{"formula": "tetragonal potassium hexabromotitanate", "sg": "I4/m, no. 87", "xc": "HSEsol", "remark": "doubtful", "hole mass (harmonic mean over directions) [m_e]": 1.560}
{"formula": "trigonal Ba3SrGe2O6", "sg": "P-3m1, no. 164", "case": "-1% equibiaxial strain in (10-10)", "xc": "r²SCAN", "hole mass (harmonic mean over directions) [m_e]": 1.100, "energy relative to the unstrained cell [meV/atom]": 1.166, "mean in-plane stress, positive in tension [GPa]": -0.989}
{"formula": "orthorhombic Y3NbO7", "sg": "Cmcm, no. 63", "xc": "GGA-PBEsol", "hole mass (harmonic mean over directions) [m_e]": 2.020}
{"formula": "rhombohedral KRhSe2", "sg": "R-3m, no. 166", "case": "uniaxial strain ε = -1% along [0001]", "xc": "MVS", "hole mass (harmonic mean over directions) [m_e]": 1.292}
{"formula": "trigonal KTlZn2As2", "sg": "P-3m1, no. 164", "case": "fixed KTlZn2P2 cell", "xc": "r2SCAN-L", "hole mass (harmonic mean over directions) [m_e]": 0.168}
{"formula": "C5H5N3S", "sg": "P-1", "xc": "rVV10", "remark": "doubtful", "hole mass (harmonic mean over directions) [m_e]": 3.765}
{"formula": "orthorhombic ordered Si1.5Ge0.5C", "sg": "Cmc2_1, no. 36", "case": "uniaxial strain ε = +1% along [100]", "xc": "SCAN+rVV10", "hole mass (harmonic mean over directions) [m_e]": 0.657}
{"formula": "rhombohedral K5AuP2", "sg": "R-3m, no. 166", "xc": "r²SCAN", "remark": "doubtful", "hole mass (harmonic mean over directions) [m_e]": 2.560}
{"formula": "triclinic CsB3S5", "sg": "P1, no. 1", "case": "uniaxial strain ε = +3% along [100]", "xc": "r²SCAN", "hole mass (harmonic mean over directions) [m_e]": 2.190, "energy relative to the unstrained cell [meV/atom]": 3.525, "uniaxial stress, positive in tension [GPa]": 1.624}
{"formula": "Al4CO4", "sg": "Cmc21", "case": "+2.25% shear strain between [010] and [100]", "xc": "DFT-LDA", "remark": "doubtful", "hole mass (harmonic mean over directions) [m_e]": 5.662}
{"formula": "monoclinic ordered Ba3As1.5P0.5", "sg": "Cm, no. 8", "xc": "DFT-LDA", "hole mass (harmonic mean over directions) [m_e]": 0.242}
{"formula": "ZrSn2S3Se3", "sg": "R3", "xc": "r2SCAN+rVV10", "hole mass (harmonic mean over directions) [m_e]": 0.440}